DFT results

compound, system, method, remark, result
"substrate-free ZrO2 film with a thickness of 6 cation layers, cut parallel to the (111) plane of the polar Pca21 crystal", "bulk P ∥ c, 1×2 cell, 2 × [OH⁻(ads) on the +P face, H⁺(ads) on the −P face] + 2 Y_Zr + 1 V_O per 92 Å² cell, central layers doped", LDA on r2SCAN+rVV10 geometries, not checked against measurements, "dopant solution energy (bixbyite Y2O3 consumed, monoclinic ZrO2 formed) 0.385 eV per Y"
"substrate-free HfO2 film with a thickness of 6 cation layers, cut parallel to the (001) plane of the polar Pca21 crystal", "polar axis c, 1×2 cell, with 2 × (OH⁻ added on the positive face and H⁺ added on the negative face), doped with 1 Y for Hf and 1 interstitial H per 52 Å² cell, dopants in the middle layers", PBEsol on r2SCAN+rVV10 geometries, not checked against measurements; includes a rearrangement of a face, "E_sol (bixbyite Y2O3 and H2O consumed, monoclinic HfO2 released) -0.308 eV per Y"